Computed values

crystal & space group & case & functional & result \\
\hline
BaZn5 & Cmcm & (110) slab, top layer a half layer of Zn, then Zn and, on the other side, top layer a half layer of Zn, then Ba & r²SCAN & mean E_surf 0.79 J/m^2; half the trace of the mean surface stress tensor (tensile positive) 0.6 N/m \\
La3Mg2Au3Sn & Amm2 & (010) slab, top layer Au, then La and, on the other side, top layer Mg, then LaAuSn & r²SCAN & mean E_surf 1.01 J/m^2; half the trace of the mean surface stress tensor (tensile positive) 0.9 N/m \\
Co3In2S2 & R-3m & (0001) slab, top layer In, then S and, on the other side, top layer S, then Co3In & r²SCAN & mean E_surf 0.80 J/m^2; half the trace of the mean surface stress tensor (tensile positive) 0.5 N/m \\
Ba2MgIn6 & P-3m1 & (0001) slab, top layer Mg, then Ba and, on the other side, top layer Ba, then 3 In & r²SCAN & mean E_surf 0.66 J/m^2; half the trace of the mean surface stress tensor (tensile positive) -0.2 N/m \\
stannite Cu2CdSiTe4 & I-42m & (101) slab, top layer a half layer of Cd, then Te & r2SCAN+rVV10 & mean E_surf 0.55 J/m^2; occupied surface-state level above the bulk VBM 0.11 eV; half the trace of the mean surface stress tensor (tensile positive) 0.1 N/m \\
Ti3WB4 & Pm & (012) slab, top layer 2 B, then TiW and, on the other side, top layer 2 B, then 2 Ti & r²SCAN & mean E_surf 3.16 J/m^2; half the trace of the mean surface stress tensor (tensile positive) 3.2 N/m \\
Ti3Cu3O & Fd-3m & (111) slab, top layer 3 Ti, then CuO3 and, on the other side, top layer 3 Cu, then 3 Ti & r²SCAN & mean E_surf 1.89 J/m^2; half the trace of the mean surface stress tensor (tensile positive) 1.8 N/m \\
Sc3ZrO & Cm & (110) surface, ending in ScZr over ScZr and O and, on the other side, ending in 2 Sc over O & r²SCAN & mean E_surf 1.54 J/m^2; half the trace of the mean surface stress tensor (tensile positive) 0.8 N/m \\
W3B2 & P4/mbm & (110) slab, top layer a half layer of B, then W and, on the other side, top layer a half layer of B, then W2B2 & r²SCAN & mean E_surf 3.19 J/m^2; half the trace of the mean surface stress tensor (tensile positive) 4.4 N/m \\
Er5Au2Bi & I4/mcm & (101) slab, top layer Er, then Er and Er and, on the other side, top layer Au, then Er & r²SCAN & mean E_surf 1.25 J/m^2; half the trace of the mean surface stress tensor (tensile positive) 0.6 N/m \\
Pr4Bi3 & I-43d & (110) surface, ending in Bi over Pr and, on the other side, ending in Pr over Bi & r2SCAN+rVV10 & mean E_surf 1.00 J/m^2; half the trace of the mean surface stress tensor (tensile positive) 0.4 N/m \\
AgCuAl2Te4 & I-4 & (110) slab, top layer AgAlTe2, then CuAlTe and, on the other side, top layer Te, then CuAlTe & r2SCAN+rVV10 & mean E_surf 0.47 J/m^2; surface LUMO depth below the bulk conduction band minimum 0.24 eV; half the trace of the mean surface stress tensor (tensile positive) 0.7 N/m \\
TaWTe4 & Cm & (401) slab, top layer Te (out of TaTe), then W (out of WTe) and Te and, on the other side, top layer Te (out of WTe), then Ta (out of TaTe) and Te & r2SCAN+rVV10 & mean E_surf 0.42 J/m^2; half the trace of the mean surface stress tensor (tensile positive) 0.9 N/m \\
Ba2Nb15O32 & R-3 & (10-11) surface, ending in half a plane of O over O (out of NbO3), Nb, O (out of NbO2), 2 O (out of 3 O) and Nb and, on the other side, ending in O (out of 3 O) over NbO (out of NbO2), NbO2 (out of NbO3), half a plane of O and Nb & r²SCAN & mean E_surf 1.30 J/m^2; half the trace of the mean surface stress tensor (tensile positive) 0.1 N/m \\
NaLi2Ru6O12 & P-6 & (11-20) surface, ending in NaLi (out of NaLi2) over O and, on the other side, ending in Li (out of NaLi2) over O & r²SCAN & mean E_surf 1.40 J/m^2; half the trace of the mean surface stress tensor (tensile positive) -0.3 N/m \\
ordered Mg0.5Hg0.25Zn0.25Se & I-42m & (110) slab, top layer HgZnSe2, then Se and, on the other side, top layer Se, then 2 Mg & r2SCAN+rVV10 & mean E_surf 0.52 J/m^2; half the trace of the mean surface stress tensor (tensile positive) 0.3 N/m \\